crystal	symmetry	case	method	computed electronic band gap [eV]
Sn2GeSeTe2	P-3m1	-0.5% (10-10) biaxial strain	HSE06 hybrid DFT	0.17